formula	case	method	remark	result
α-cristobalite SiO2(101) surface with 4.9 single silanol groups/nm²	reaction O-GeCl3* + H2O → O-GeCl2(OH)* + HCl (co-reactant's ligand exchange; following O-H* + GeCl4 → O-GeCl3* + HCl; the grafted Ge is bonded to one O of the surface), cell area 1.63 nm²	r2SCAN+rVV10	this method missed its lab check on barriers	energy barrier relative to the adsorbed reactants 0.76 eV; transition-state energy relative to the separated reactants 0.02 eV; reverse barrier height measured from the adsorbed product state 0.46 eV
Si0.5Ge0.5(100)-(2×1):F (one F per dimer atom)	etch step F2(g) → F (on a further Si and a further Ge) + F (on a further Si), with the surface's Si-Ge parted (the first reaction of F2 near the Si-Ge dimer bond of (*GeF)(*Si)2SiF), near the site: one Ge that starts bonded to F at 1.75, Si at 2.40, Si at 2.47 and Ge at 2.44 Å, 1.22 nm² cell	RPBE//r2SCAN+rVV10	r2SCAN+rVV10 missed its lab check on barriers; another bond may react more easily; one random arrangement of the alloy	activation barrier relative to the adsorbed reactants 0.08 eV; transition-state energy relative to the separated reactants 0.35 eV; reverse activation barrier 5.05 eV; overall activation energy (maximum energy increase from any state to any subsequent state) 0.35 eV
bare NiO(100) surface	ligand transfer O* + SF4 → O-SF3* + F*, which hands F to a top Ni atom (originally bonded to 5 O), 1.38 nm² supercell	ωB97M-V//r2SCAN+rVV10	not checked against measurements; a lower path may exist	activation barrier relative to the adsorbed state 0.61 eV; transition-state energy relative to the separated reactants -0.28 eV; reverse activation barrier, E_a,rev 0.29 eV; overall energy barrier (largest energy rise from any state to any later state) 0.61 eV
GeSe (amorphous)	reaction Ge-Se + HCl → Ge-Cl + H-Se of one molecule with one Ge-Se bond, for the bond with the lowest-lying transition state identified	PBE0-D3(BJ) on r2SCAN+rVV10 geometries	barely checked against measurements; a learned potential made the glass; probably about 0.2 eV too low, to judge by coupled cluster on molecules; the molecule may have easier ways to react; the attacked bond doesn't fully break	E_a (from the molecule's lowest state next to the bond) 0.91 eV
adsorbate-free β-Mo2N(001)	etch step *NH2 + *NH → *N + NH3(g) (NH3 forming from NH2 and a neighbouring NH; once the site has reacted with 3 HCl), 1.44 nm² supercell	rev-vdW-DF2//r2SCAN+rVV10	not checked against measurements; its electronic state is in doubt; r2SCAN+rVV10's magnetism here may be an artefact; the initial surface may have a lower form; the surface is metastable, as it has a lower form	activation energy barrier 1.76 eV; activation energy of the reverse reaction, measured from the adsorbed products 1.62 eV
Ta(110) + 0.8 F nm⁻² (terrace)	etch step *TaF4 + *F → TaF5(g) (the Ta is an adatom, and takes F from the terrace), 1.23 nm² supercell	rev-vdW-DF2//r2SCAN+rVV10	not checked against measurements; a higher saddle may lie on the way; other bonds change too	activation energy barrier 1.17 eV; activation energy of the reverse reaction, measured from the adsorbed products 0.84 eV; E_a,overall (largest rise from any state to a later one, incl. desorption) 2.85 eV
Si(100)-(2×1) surface with every surface dimer terminated by one F per atom	etch step (*Ge)2(*SiF)SiF + F(g) → (*Ge)(*SiF)SiF2 + *Ge• (F• breaking the Si-Ge back bond, from the Si side; Ge in place of two of the site's Si neighbours), 1.18 nm² supercell	r2SCAN+rVV10	this method missed its lab check on barriers; no saddle was found; semilocal DFT tends to lower or remove radicals' barriers	reaction barrier with respect to the path's starting point 0.00 eV
non-crystalline InGaZnO4 bearing 6.9 surface OH groups per nm²	reaction O-H* + ZrCl4 → O-ZrCl3* + HCl (first ligand exchange), cell area 1.16 nm²	rev-vdW-DF2//r2SCAN+rVV10	r2SCAN+rVV10 missed its lab check on barriers; a higher saddle may lie on the way; one patch of a glass that a learned potential made; other bonds change too	energy barrier relative to the adsorbed reactants 1.28 eV; transition-state energy relative to the separated reactants -1.33 eV; reverse barrier height measured from the adsorbed product state 0.10 eV; overall ΔE‡ including the desorption step (greatest rise from any state to any that follows it) 1.49 eV
Si2N2O (amorphous)	reaction Si-N + H2S → Si-SH + H-N of one molecule with one Si-N bond, for the bond with the lowest-lying transition state identified	rev-vdW-DF2 on r2SCAN+rVV10 geometries	barely checked against measurements; a learned potential made the glass; probably about 0.2 eV too low, to judge by coupled cluster on molecules; the attacked bond doesn't fully break	E_a (from the molecule's lowest state next to the bond) 0.79 eV
hydroxylated monoclinic HfO2(-111), with 2.3 terminal OH and 2.3 bridging OH per nm²	reaction O-InMe2* + H2O → O-InMe(OH)* + CH4 (co-reactant's ligand exchange; following O-H* + InMe3 → O-InMe2* + CH4; the grafted In is bonded to one O and one OH of the surface), cell area 1.31 nm²	rev-vdW-DF2//r2SCAN+rVV10	r2SCAN+rVV10 missed its lab check on barriers; a higher saddle may lie on the way; a lower path may exist; the barrier may be largely the molecule's release from another site	energy barrier relative to the adsorbed reactants 1.18 eV; transition-state energy relative to the separated reactants -0.08 eV; reverse barrier height measured from the adsorbed product state 1.68 eV
H-terminated Ge(111) (one H per surface Ge atom)	etch step (*Ge)SiH2(OH) + HCl(g) → *GeH + SiH2Cl(OH)(g) (HCl breaking the last Si-Ge back bond), cell area 1.25 nm²	rev-vdW-DF2//r2SCAN+rVV10	r2SCAN+rVV10 missed its lab check on barriers	activation barrier relative to the adsorbed reactants 1.22 eV; transition-state energy relative to the separated reactants 0.91 eV; activation energy of the reverse reaction starting from the adsorbed products 1.69 eV
AlN(10-10) surface with one terminal Al-F bond per top-layer Al and one terminal N-H bond per top-layer N	etch step *AlF + *N + HF(g) + H2O(g) → *AlF-F + *N-H + H2O(g), where F is shared with Al (HF splitting its H-F bond over AlF and N, with H2O as the proton's relay), cell area 0.93 nm²	r2SCAN+rVV10	not checked against measurements	activation barrier relative to the adsorbed reactants 2.21 eV; transition-state energy relative to the separated reactants 0.95 eV; activation energy of the reverse reaction starting from the adsorbed products 0.31 eV
clean InN(11-20)	reaction Sc (adatom) + In (top layer) → Sc (top layer) + In (adatom) (an adatom's exchange into the top layer), 1.40 nm² cell	RPBE//r2SCAN+rVV10	not checked against measurements	ΔE‡ (largest minimum-to-saddle-point energy rise) 0.06 eV
ZnF2(110) carrying one additional ZnF2 formula unit	ligand transfer F* + Sn(acac)2 → acac* + SnF(acac), which hands acac to the added Zn atom (originally bonded to 5 F), 1.65 nm² supercell	r2SCAN+rVV10	this method missed its lab check on barriers; a higher saddle may lie on the way; a lower path may exist; the saddle covers only a later part of the step	reaction barrier with respect to the path's starting point 0.93 eV; transition-state energy relative to the separated reactants -1.28 eV
amorphous Si3N4 functionalized with NH2 (4.3/nm²) and NH (4.3/nm²)	etch step (*N)Si(OH)3 + H2O(g) → *NH + Si(OH)4(g) (H2O breaking the last Si-N back bond; once the site has reacted with 2 H2O), surface Si with pre-reaction bonds to O of 1.62, 1.64 and 1.64 Å and to N of 1.75 Å, of which the 1.75 Å one breaks, lateral cell area 1.16 nm²	rev-vdW-DF2//r2SCAN+rVV10	r2SCAN+rVV10 missed its lab check on barriers; its edge-sharing tetrahedra may be unusually reactive; one patch of a glass that a learned potential made; one site of one small amorphous model; the surface is metastable, as it has a lower form	activation barrier relative to the adsorbed reactants 1.61 eV
hydroxylated rutile-phase SnO2(110) bearing 4.7 terminal and 4.7 bridging OH groups per nm²	reaction O-SnMe3* + H2O → O-SnMe2(OH)* + CH4 (co-reactant's ligand exchange; following O-H* + SnMe4 → O-SnMe3* + CH4; the grafted Sn is bonded to one O of the surface), 1.29 nm² supercell	HSE06-D3(BJ)//r2SCAN+rVV10	r2SCAN+rVV10 missed its lab check on barriers; other bonds change too; sensitive to the slab's thickness	activation barrier relative to the adsorbed state 1.63 eV; transition-state energy relative to the separated reactants 0.92 eV; reverse reaction barrier relative to the adsorbed product state 2.01 eV